DFT results

Within r2SCAN+rVV10, C18H16 (space group C2/c) is found to have an electrons per atom (filled shells, C 2p) of 3.1, a band centre from the valence band top (filled shells, C 2p) of -5.66 eV, an electrons per atom (filled shells, H 1s) of 0.7 and a band centre from the valence band top (filled shells, H 1s) of -6.03 eV.
Within HSE06 hybrid DFT, Rb2K3AgP2 (space group #194) is found to have a theoretical band gap of 1.00 eV.